We ran r²SCAN molecular dynamics on the recoil ejection of Zn from the surface of bare wurtzite ZnO(10-10) after O → 2 Cl substitution at 1.5 nm⁻² (one trajectory following a 13.85 eV push of Zn directly away from the surface along its normal, 2 Zn-O and 2 Zn-Cl bonds holding it, 2.85 Å beneath the uppermost atom, 1.34 nm² cell at 0 K) and found that its gain in potential energy (at 8.43 fs) is 1.06 eV, its gain in potential energy (at 17.53 fs) is 2.31 eV, its gain in potential energy (at 25.57 fs) is 2.04 eV, its gain in potential energy (at 35.45 fs) is 2.45 eV, its gain in potential energy (at 45.85 fs) is 4.09 eV and its gain in potential energy (at 55.38 fs) is 4.99 eV.

When one impact of a neutral 25 eV Ne atom on rearranged a-Si3N4 slab with NH2 and NH species (incidence along the surface normal, impact parameter 1.12 Å with respect to N at 4.2 Å depth and 0.41 Å with respect to Si at 5.2 Å depth, surface temperature 0 K, depth counted downward from the top host atom) is calculated with r²SCAN molecular dynamics (remark: one trajectory, not a mean; a learned potential made the glass), the gain in potential energy (at 0.8 fs) is 0.00 eV, the gain in potential energy (at 5 fs) is 0.02 eV, the gain in potential energy (at 9.3 fs) is 0.08 eV, the gain in potential energy (at 13.5 fs) is 0.17 eV, the gain in potential energy (at 17.7 fs) is 0.29 eV and the gain in potential energy (at 21.9 fs) is 1.03 eV.

We ran r²SCAN molecular dynamics on the recoil ejection of HfF2 from the surface of (001)-oriented fluorinated monoclinic HfO2 with 7.6 bridging F per nm² (Hf at z_top − 1.13 Å (z_top = highest atom), HfF2 kicked as one unit along the outward normal with its shared ligands, bonded to the surface via 4 Hf-O and 2 F-Hf, A = 1.06 nm², T = 0 K, 15.49 eV recoil, single trajectory) (remark: may be off, as the trajectory didn't conserve energy well) and found that its gain in potential energy (at 15.17 fs) is 2.05 eV, its gain in potential energy (at 31.34 fs) is 4.26 eV, its gain in potential energy (at 49.08 fs) is 6.51 eV, its gain in potential energy (at 70.08 fs) is 8.88 eV, its gain in potential energy (at 94.08 fs) is 10.15 eV and its gain in potential energy (at 127.39 fs) is 10.55 eV.

When one impact of a neutral 25 eV He atom on pristine tungsten (100) surface (θ = 0° from the surface normal, impact parameters b_1 = 1.81 Å and b_2 = 1.89 Å (both top-layer W), T_slab = 0 K, depth = 0 at the topmost host atom, negative above) is calculated with r²SCAN molecular dynamics (remark: the total energy wasn't well conserved; one trajectory, not a mean), the gain in potential energy (at 0.4 fs) is 0.06 eV, the gain in potential energy (at 2.3 fs) is 0.19 eV, the gain in potential energy (at 4.1 fs) is 0.51 eV, the gain in potential energy (at 6 fs) is 1.20 eV, the gain in potential energy (at 8 fs) is 2.76 eV and the gain in potential energy (at 10 fs) is 4.89 eV.

We ran r²SCAN molecular dynamics on one impact of a neutral 25 eV Ar atom on pristine copper (100) surface (perpendicular incidence, nominal impact point 0.1 Å from the topmost Cu, incidence axis 0.10 Å from Cu in the top layer and 1.69 Å from Cu 1.8 Å below that layer, T_s = 0 K, depth zero at the host's topmost atom and increasing into the bulk) (remark: one trajectory, not a mean) and found that its gain in potential energy (at 45.6 fs) is 7.52 eV, its gain in potential energy (at 63.2 fs) is 9.76 eV, its gain in potential energy (at 79.6 fs) is 10.50 eV, its gain in potential energy (at 95.6 fs) is 11.84 eV, its gain in potential energy (at 136.8 fs) is 13.07 eV and its gain in potential energy (at 513.5 fs) is 5.77 eV.

When the recoil ejection of Ga from the surface of bare GaN(10-10) (kick 25° from the outward normal at a random open azimuth to the Ga atom, which has 3 Ga-N bonds to the surface and lies 0.26 Å below the highest atom, 0.99 nm² cell at 0 K, one trajectory after a recoil of 10.73 eV) is calculated with r²SCAN molecular dynamics, the gain in potential energy (at 105.38 fs) is 7.78 eV and the gain in potential energy (at 130.64 fs) is 8.10 eV.

We ran r²SCAN molecular dynamics on the recoil ejection of Mo from the surface of bare β-Mo2N(001) (outward normal impulse on the molybdenum atom, bound to the surface via 2 nitrogen neighbors and recessed 0.43 Å from the highest atom, recoil energy 7.835 eV, one trajectory in a 1.44 nm² cell at 0 K) and found that its gain in potential energy (at 14.6 fs) is 1.14 eV, its gain in potential energy (at 27.37 fs) is 2.34 eV, its gain in potential energy (at 44.12 fs) is 3.90 eV, its gain in potential energy (at 63.76 fs) is 5.18 eV, its gain in potential energy (at 89.03 fs) is 5.89 eV and its gain in potential energy (at 122.71 fs) is 6.48 eV.

We ran r²SCAN molecular dynamics on one impact of a neutral 15 eV Ar atom on amorphous SiO2 with 4.1 Si-CH3 per nm² (incident along the normal, aimed at a point 0.1 Å from the middle of the widest gap between the top atoms, on a line that passes 1.83 Å from O 1.7 Å below the top and 1.53 Å from O 2.5 Å below the top, slab at 0 K, depths below the host's highest atom, negative above it) (remark: the total energy wasn't well conserved; one trajectory, not a mean; a learned potential made the glass) and found that its gain in potential energy (at 433.3 fs) is 2.81 eV.

We ran r²SCAN molecular dynamics on one impact of a neutral 15 eV Ar atom on bare Si0.5Ge0.5(100), with buckled dimers (p(2×2)) (incident along the normal, aimed at a point 0.1 Å from the highest Si atom, on a line that passes 0.10 Å from Si 0.9 Å below the top and 1.97 Å from Ge 3.1 Å below the top, slab at 0 K, depths below the host's highest atom, negative above it) (remark: one trajectory, not a mean) and found that its gain in potential energy (at 294.9 fs) is 8.63 eV and its gain in potential energy (at 504.6 fs) is 5.29 eV.

We ran r²SCAN molecular dynamics on the recoil ejection of TiO from the surface of initially bare TiN(100), then modified (N replaced by 2 O: 8.4 per nm²) (kick along the outward normal to the group TiO as a whole with ligands that it shared with its neighbours, which has 1 Ti-N, 3 Ti-O and 2 O-Ti bonds to the surface and whose Ti lies 2.55 Å below the highest atom, 0.71 nm² cell at 0 K, one trajectory after a recoil of 12.57 eV) and found that its gain in potential energy (at 8.77 fs) is 1.39 eV, its gain in potential energy (at 18.26 fs) is 2.97 eV, its gain in potential energy (at 28.79 fs) is 4.61 eV, its gain in potential energy (at 41.56 fs) is 6.59 eV, its gain in potential energy (at 54.63 fs) is 7.96 eV and its gain in potential energy (at 74.28 fs) is 9.44 eV.

When one impact of a neutral 50 eV Ar atom on rearranged form of amorphous Al2O3 with F (incident along the normal, on a line that passes 0.41 Å from Al 1.6 Å below the top and 1.94 Å from O 0.8 Å below the top, slab at 0 K, depths below the host's highest atom, negative above it) is calculated with r²SCAN molecular dynamics (remark: one trajectory, not a mean; a learned potential made the glass), the gain in potential energy (at 0.8 fs) is -0.05 eV, the gain in potential energy (at 5 fs) is 0.01 eV, the gain in potential energy (at 9.2 fs) is 0.69 eV, the gain in potential energy (at 13.4 fs) is 4.31 eV, the gain in potential energy (at 18.7 fs) is 23.75 eV and the gain in potential energy (at 19.6 fs) is 25.43 eV.

We ran r²SCAN molecular dynamics on one impact of a neutral 5 eV F atom on clean amorphous InGaZnO4 surface (normal incidence, aimed 0.1 Å from the highest In atom, on a line passing 1.69 Å from O at the top and 0.10 Å from In 1.2 Å below the top, slab at 0 K, depth measured below the host's highest atom, negative above it) (remark: the total energy wasn't well conserved; one trajectory, not a mean; a learned potential made the glass) and found that its gain in potential energy (at 1.2 fs) is -0.24 eV, its gain in potential energy (at 9.8 fs) is -0.50 eV, its gain in potential energy (at 18.1 fs) is -0.91 eV, its gain in potential energy (at 26.3 fs) is 0.42 eV, its gain in potential energy (at 31.4 fs) is 3.50 eV and its gain in potential energy (at 42.1 fs) is -0.51 eV.

We ran r²SCAN molecular dynamics on one impact of a neutral 25 eV Ar atom on initially bare Si(100), with buckled dimers (p(2×2)), after adding 8.5 F per nm² (incident along the normal, on a line that passes 0.78 Å from F 1.4 Å above the top and 0.24 Å from Si 0.1 Å below the top, slab at 0 K, depths below the host's highest atom, negative above it) (remark: one trajectory, not a mean) and found that its gain in potential energy (at 68.4 fs) is 8.71 eV, its gain in potential energy (at 109.2 fs) is 13.42 eV, its gain in potential energy (at 151.1 fs) is 18.20 eV, its gain in potential energy (at 235.1 fs) is 15.58 eV, its gain in potential energy (at 277.1 fs) is 12.82 eV and its gain in potential energy (at 319.1 fs) is 13.83 eV.

When the recoil ejection of GeBr2 from the surface of (100) germanium substrate, originally bare with buckled dimers in a p(2×2) pattern, that has taken up 12.5 × 10¹⁴ Br atoms cm⁻² (1.28 nm² cell, 0 K, one simulation of a 3.29 eV kick along the outward normal to the whole GeBr2 unit, which is anchored by 2 Ge-Ge bonds and whose Ge sits 1.57 Å below the top atom) is calculated with r²SCAN molecular dynamics, the gain in potential energy (at 33.32 fs) is 0.56 eV, the gain in potential energy (at 68.79 fs) is 1.27 eV, the gain in potential energy (at 116.79 fs) is 1.93 eV, the gain in potential energy (at 176.79 fs) is 2.15 eV, the gain in potential energy (at 248.79 fs) is 2.33 eV and the gain in potential energy (at 326.79 fs) is 2.46 eV.

We ran r²SCAN molecular dynamics on the recoil ejection of MoF2 from the surface of F-modified Mo(110) (4.8 F nm⁻² added to the bare surface) (collective kick of the MoF2 unit (shared ligands in) along the surface normal, outward, 10 Mo–Mo and 4 F–Mo bonds to the surface, Mo at −1.37 Å relative to the highest atom, 0.84 nm² cell, 0 K, one 10.04 eV trajectory) and found that its gain in potential energy (at 14.84 fs) is 1.74 eV, its gain in potential energy (at 30.23 fs) is 3.69 eV, its gain in potential energy (at 50.04 fs) is 5.14 eV, its gain in potential energy (at 69.48 fs) is 5.97 eV, its gain in potential energy (at 95.64 fs) is 6.95 eV and its gain in potential energy (at 125.06 fs) is 7.54 eV.

When the recoil ejection of AlBr from the surface of Br-modified Al(110) (2.2 Br nm⁻² added to the bare surface) (0.90 nm² cell, 0 K, one simulation of a 2.786 eV kick along the outward normal to the whole AlBr unit, which is anchored by 7 Al-Al bonds and whose Al sits 2.31 Å below the top atom) is calculated with r²SCAN molecular dynamics, the gain in potential energy (at 23.44 fs) is 0.33 eV, the gain in potential energy (at 50.71 fs) is 0.95 eV, the gain in potential energy (at 81.88 fs) is 1.53 eV, the gain in potential energy (at 120.84 fs) is 1.96 eV, the gain in potential energy (at 167.59 fs) is 2.26 eV and the gain in potential energy (at 233.82 fs) is 2.32 eV.